{"compound": "the gas-phase ligand exchange TaHI4 + BH3 → TaH2I3 + BH2I", "method": "collision-limit rate theory on PW6B95-D3(BJ)//ωB97X-D3(BJ)", "remark": "not checked against measurements; no saddle was found, and the real rate may be far lower; the pair may be trapped as a complex", "log10 k_∞ at 100 °C (upper limit, k_∞ in cm³ molecule⁻¹ s⁻¹)": -17.4, "log10 k_∞ at 200 °C (upper limit, k_∞ in cm³ molecule⁻¹ s⁻¹)": -15.4, "log10 k_∞ at 300 °C (upper limit, k_∞ in cm³ molecule⁻¹ s⁻¹)": -14.0, "log10 k_∞ at 400 °C (upper limit, k_∞ in cm³ molecule⁻¹ s⁻¹)": -13.1}
{"compound": "amorphous oxide with a metal composition of In:Ga:Zn = 2:1:2", "system": "In atom (bonded to 5 O at 2.08 to 2.57 Å), defect-free, melt-quenched sample 6", "method": "r2SCAN with semicore states", "remark": "such values missed their lab check, which had only other elements; a learned potential made the glass; the sign means little, as η is near 1", "QCC C_Q for In-115 [MHz]": 267}
{"compound": "amorphous HfO₂ on an amorphous InGaZn₄O₇ substrate", "system": "Hf atom (bonded to 5 O at 1.96 to 2.32 Å and 1 N at 2.31 Å; bonded to the added N; 0.5 Å into the amorphous HfO2 from the interface) at an O vacancy with added N (charge +2; spin moment 1 μB; 0.6 Å into the amorphous HfO2 from the interface) in a stack", "method": "PBEsol ΔSCF on HSE06 geometries", "remark": "atoms' shifts narrowly missed their lab check; one small model of the interface; the mean of any spin-split line; includes a wider rearrangement of the stack; the frozen core made Hf's shifts 21% too large in test molecules", "ΔE_B(Hf 4f) referenced to the average line position inside the a-HfO₂ layer without the defect [eV]": -0.14}
{"compound": "adsorbed SiH₄ on Me-amd-precovered (1.9 nm⁻²) Ni/Si-terminated NiSi(111)", "system": "1.54 nm² cell, Me-amd: N,N'-dimethylacetamidinate", "method": "r2SCAN+rVV10//rev-vdW-DF2", "remark": "the same calculation in rev-vdW-DF2 missed its lab check on clean surfaces; an adsorbed state may be short-lived; the search may have missed a lower arrangement of the layer", "E_ad (negative = bound) [eV]": -0.22}